First-principles data

Ti<sub>3</sub>PtSi<sub>4</sub> [Pm, monoclinic], neutral titanium monovacancy (V<sub>Ti</sub>) (site 2 of 3), 32-atom cell, from the pure elements | PET-MAD-S 1.6 (machine-learned potential) | formation energy 2.30 eV
BeCdSn<sub>2</sub>As<sub>4</sub> [I-42m, tetragonal], neutral beryllium monovacancy (V<sub>Be</sub>), 32-atom cell, from the pure elements | PET-OMat-S (machine-learned potential) | formation energy 1.67 eV
Ti5V8 [R-3m], neutral O interstitial, 52-atom cell, Ti-rich | DFT-PBEsol | formation energy -5.01 eV
Ag<sub>3</sub>GeS<sub>4</sub> [Pmn2<sub>1</sub>, orthorhombic], neutral germanium monovacancy (V<sub>Ge</sub>), 32-atom cell, from the pure elements | DFT-HSE06 (remark: doubtful: it includes the strain energy of another functional's geometry) | formation energy 0.98 eV
Y<sub>2</sub>PdGa [P2<sub>1</sub>/m, monoclinic], neutral palladium monovacancy (V<sub>Pd</sub>), 32-atom cell, from the pure elements | PET-OMat-S (machine-learned potential) | formation energy 2.37 eV
Nb2WMoSe8 [P-6m2], neutral W-on-Nb antisite, 36-atom cell, from the pure elements | PET-MAD-S 1.6 (machine-learned potential) (remark: doubtful: it includes the strain energy of another functional's geometry) | formation energy 0.98 eV
K<sub>2</sub>FeO<sub>6</sub>I [Fm-3m, cubic], neutral iodine monovacancy (V<sub>I</sub>), 40-atom cell, from the pure elements | DFT-r2SCAN (remark: not the ground state; doubtful) | formation energy 7.85 eV
YAgAl [P31m], neutral Al interstitial, 54-atom cell, from the pure elements | PET-OMat-S (machine-learned potential) | formation energy 1.71 eV
GaAlPSb [P-4m2, tetragonal], neutral phosphorus-on-gallium antisite defect (P<sub>Ga</sub>), 32-atom cell, from the pure elements | DFT-HSE06 (remark: doubtful: it includes the strain energy of another functional's geometry) | formation energy 2.49 eV
IrCuAl<sub>6</sub> [P4/mmm, tetragonal], neutral aluminum-on-iridium antisite defect (Al<sub>Ir</sub>), 32-atom cell, from the pure elements | DFT-PBEsol | formation energy 1.58 eV
EuRhSi<sub>3</sub> [I4mm, tetragonal], neutral europium monovacancy (V<sub>Eu</sub>), 25-atom cell, from the pure elements | DFT-r2SCAN (remark: doubtful: it includes the strain energy of another functional's geometry) | formation energy 4.24 eV
SrRh6GeAs3 [P-6m2], neutral Ge-on-As antisite, 33-atom cell, from the pure elements | MACE-MPA-0 (machine-learned potential) | formation energy -0.07 eV
TaNi<sub>14</sub>Zn [P4/mmm, tetragonal], neutral nickel monovacancy (V<sub>Ni</sub>) (site 4 of 5), 32-atom cell, from the pure elements | DFT-PBEsol | formation energy 1.38 eV
ScCoCuIn [F-43m, cubic], neutral cobalt-on-scandium antisite defect (Co<sub>Sc</sub>), 32-atom cell, from the pure elements | DFT-PBEsol (remark: doubtful) | formation energy 1.78 eV
copper(II) molybdate [Cmcm, orthorhombic], neutral oxygen self-interstitial (O<sub>i</sub>), 36-atom cell, from the pure elements | DFT-PBEsol | formation energy 1.20 eV
MgIrRhAl [F-43m], neutral Ir-on-Mg antisite, 32-atom cell, from the pure elements | r²SCAN+D3(BJ)-ATM (remark: doubtful: it includes the strain energy of another functional's geometry) | formation energy 2.09 eV
LaYGa<sub>2</sub>Al<sub>2</sub> [P-3m1, trigonal], neutral aluminum monovacancy (V<sub>Al</sub>), 24-atom cell, from the pure elements | OFR2 (remark: doubtful: it includes the strain energy of another functional's geometry) | formation energy 1.82 eV
NbIrCo<sub>4</sub> [F-43m, cubic], neutral iridium-on-cobalt antisite defect (Ir<sub>Co</sub>), 24-atom cell, from the pure elements | MACE-MPA-0 (machine-learned potential) | formation energy 0.24 eV
Ca<sub>2</sub>MgCu<sub>2</sub> [P-3m1, trigonal], neutral calcium monovacancy (V<sub>Ca</sub>), 30-atom cell, from the pure elements | PET-MAD-S 1.6 (machine-learned potential) | formation energy 1.88 eV
HfNb<sub>5</sub>C<sub>4</sub> [P-1, triclinic], neutral carbon monovacancy (V<sub>C</sub>) (next to 1 Hf and 5 Nb), 30-atom cell, from the pure elements | DFT-HSE06 (remark: doubtful: it includes the strain energy of another functional's geometry) | formation energy 2.96 eV
Mg<sub>4</sub>Pt<sub>2</sub>GaSi [P-6m2, hexagonal], neutral platinum-on-gallium antisite defect (Pt<sub>Ga</sub>), 32-atom cell, from the pure elements | DFT-HSE06 (remark: doubtful: it includes the strain energy of another functional's geometry) | formation energy 1.08 eV
Zr<sub>2</sub>TiNbN<sub>4</sub> [P-6m2, hexagonal], neutral nitrogen monovacancy (V<sub>N</sub>) (7-fold site), 72-atom cell, from the pure elements | DFT-r2SCAN | formation energy 2.96 eV
Pb6SSe4Te [P1], neutral Pb interstitial, 36-atom cell, from the pure elements | SOGGA11 (remark: doubtful: it includes the strain energy of another functional's geometry) | formation energy 1.94 eV
MgZn<sub>2</sub>S<sub>3</sub> [P31m, trigonal], neutral sulfur monovacancy (V<sub>S</sub>) (next to 2 Mg and 2 Zn), 36-atom cell, from the pure elements | PET-MAD-S 1.6+D3(BJ) (machine-learned potential) | formation energy 4.25 eV
Ta<sub>2</sub>Mo<sub>2</sub>S<sub>7</sub>Te [P3m1, trigonal], neutral sulfur monovacancy (V<sub>S</sub>) (site 7 of 7), 36-atom cell, from the pure elements | rev-vdW-DF2 | formation energy 3.38 eV
Zr5Sn3Si [P63/mcm], neutral Sn-on-Si antisite, 36-atom cell, from the pure elements | PET-OMAD-S (machine-learned potential) | formation energy 1.37 eV
Rb<sub>3</sub>K<sub>2</sub>AgSb<sub>2</sub> [R-3m, rhombohedral], neutral rubidium monovacancy (V<sub>Rb</sub>) (next to 6 K, 2 Rb and 6 Sb), 32-atom cell, from the pure elements | MACE-MPA-0 (machine-learned potential) | formation energy 0.34 eV
Ga<sub>5</sub>AlAs<sub>2</sub>Sb<sub>4</sub> [Pmm2, orthorhombic], neutral hydrogen in an interstitial position (H<sub>i</sub>), 24-atom cell, from the pure elements | r²SCAN+D4 | formation energy 1.54 eV
Ga<sub>2</sub>Al<sub>2</sub>N<sub>3</sub>As [Cm, monoclinic], neutral aluminum-on-gallium antisite defect (Al<sub>Ga</sub>) (site 4 of 4), 32-atom cell, from the pure elements | DFT-PBEsol (remark: doubtful: it relaxed to a cell whose proportions differ from the given one's by over 8%) | formation energy -1.05 eV
Ga<sub>4</sub>Se<sub>3</sub>S [Pmn2<sub>1</sub>, orthorhombic], neutral selenium monovacancy (V<sub>Se</sub>) (site 2 of 3), 32-atom cell, from the pure elements | r²SCAN+D3(BJ) | formation energy 3.20 eV
Sn<sub>2</sub>SSe [R3m, rhombohedral], neutral sulfur-on-selenium antisite defect (S<sub>Se</sub>), 28-atom cell, from the pure elements | DFT-HSE06 (remark: doubtful: it includes the strain energy of another functional's geometry) | formation energy 0.12 eV
PdCu<sub>2</sub> [I4/mmm, tetragonal], neutral copper-on-palladium antisite defect (Cu<sub>Pd</sub>), 27-atom cell, Pd-rich | DFT-r2SCAN | formation energy 0.60 eV